Calculated properties

With r2SCAN, we obtain for AgAu5 (No. 65) an imaginary dielectric function ε2 (interband only) at 3 eV of 7.4 and an imaginary dielectric function ε2 (interband only) at 5 eV of 4.4. With r2SCAN, we obtain for HfTa2B6 (P6/mmm) an imaginary dielectric function ε2 (interband only) at 3 eV of 8.4 and an imaginary dielectric function ε2 (interband only) at 5 eV of 10. Calculations on LaAuIn5 (No. 123) with r2SCAN yield an imaginary dielectric function ε2 (interband only) at 3 eV of 11 and an imaginary dielectric function ε2 (interband only) at 5 eV of 5.0. Calculations on La2Ni3IrSb4 (P-4m2) with r2SCAN yield an imaginary dielectric function ε2 (interband only) at 0.5 eV of 56, an imaginary dielectric function ε2 (interband only) at 0.75 eV of 38, an imaginary dielectric function ε2 (interband only) at 1 eV of 29, an imaginary dielectric function ε2 (interband only) at 1.25 eV of 20, an imaginary dielectric function ε2 (interband only) at 1.5 eV of 23 and an imaginary dielectric function ε2 (interband only) at 2 eV of 16. Calculations on ScTaSn (P4/nmm) with r2SCAN yield an imaginary dielectric function ε2 (interband only) at 0.5 eV of 29, an imaginary dielectric function ε2 (interband only) at 0.75 eV of 23, an imaginary dielectric function ε2 (interband only) at 1 eV of 21, an imaginary dielectric function ε2 (interband only) at 1.25 eV of 20, an imaginary dielectric function ε2 (interband only) at 1.5 eV of 26 and an imaginary dielectric function ε2 (interband only) at 2 eV of 22. Calculations on Hf4C3As (No. 194) with r2SCAN yield an imaginary dielectric function ε2 (interband only) at 3 eV of 12 and an imaginary dielectric function ε2 (interband only) at 5 eV of 9.4. With r2SCAN, we obtain for KCdIn6 (P4/mmm) an imaginary dielectric function ε2 (interband only) at 0.5 eV of 106, an imaginary dielectric function ε2 (interband only) at 0.75 eV of 73, an imaginary dielectric function ε2 (interband only) at 1 eV of 45, an imaginary dielectric function ε2 (interband only) at 1.25 eV of 30, an imaginary dielectric function ε2 (interband only) at 1.5 eV of 27 and an imaginary dielectric function ε2 (interband only) at 2 eV of 18. With r2SCAN, we obtain for CaAg2Ga3 (No. 12) an imaginary dielectric function ε2 (interband only) at 3 eV of 13 and an imaginary dielectric function ε2 (interband only) at 5 eV of 4.0. Calculations on Ca3Ni4P4 (No. 71) with r2SCAN yield an imaginary dielectric function ε2 (interband only) at 3 eV of 7.3 and an imaginary dielectric function ε2 (interband only) at 5 eV of 6.5. Calculations on Hf2FePt (No. 123) with r2SCAN yield an imaginary dielectric function ε2 (interband only) at 0.5 eV of 44, an imaginary dielectric function ε2 (interband only) at 0.75 eV of 29, an imaginary dielectric function ε2 (interband only) at 1 eV of 21, an imaginary dielectric function ε2 (interband only) at 1.25 eV of 18, an imaginary dielectric function ε2 (interband only) at 1.5 eV of 17 and an imaginary dielectric function ε2 (interband only) at 2 eV of 17. Calculations on La6Sn2CN (Fm-3m) with r2SCAN yield an imaginary dielectric function ε2 (interband only) at 3 eV of 11 and an imaginary dielectric function ε2 (interband only) at 5 eV of 10. Calculations on BaAu2Ge2 (No. 129) with r2SCAN yield an imaginary dielectric function ε2 (interband only) at 0.5 eV of 61, an imaginary dielectric function ε2 (interband only) at 0.75 eV of 37, an imaginary dielectric function ε2 (interband only) at 1 eV of 19, an imaginary dielectric function ε2 (interband only) at 1.25 eV of 20, an imaginary dielectric function ε2 (interband only) at 1.5 eV of 18 and an imaginary dielectric function ε2 (interband only) at 2 eV of 13. With r2SCAN+rVV10, we obtain for Ca2In5Bi5 (C2/m) an imaginary dielectric function ε2 (interband only) at 3 eV of 13 and an imaginary dielectric function ε2 (interband only) at 5 eV of 4.8. With r2SCAN, we obtain for Ba4SrBi3O12 (No. 229) an imaginary dielectric function ε2 (interband only) at 0.5 eV of 0.80, an imaginary dielectric function ε2 (interband only) at 0.75 eV of 0.62, an imaginary dielectric function ε2 (interband only) at 1 eV of 0.30, an imaginary dielectric function ε2 (interband only) at 1.25 eV of 0.15, an imaginary dielectric function ε2 (interband only) at 1.5 eV of 0.09 and an imaginary dielectric function ε2 (interband only) at 2 eV of 0.26. Calculations on SnP2 (No. 205) with r2SCAN yield an imaginary dielectric function ε2 (interband only) at 0.5 eV of 13, an imaginary dielectric function ε2 (interband only) at 0.75 eV of 15, an imaginary dielectric function ε2 (interband only) at 1 eV of 15, an imaginary dielectric function ε2 (interband only) at 1.25 eV of 12, an imaginary dielectric function ε2 (interband only) at 1.5 eV of 10 and an imaginary dielectric function ε2 (interband only) at 2 eV of 19. With r2SCAN, we obtain for Pd12AuB4 (No. 204) an imaginary dielectric function ε2 (interband only) at 3 eV of 11 and an imaginary dielectric function ε2 (interband only) at 5 eV of 8.4.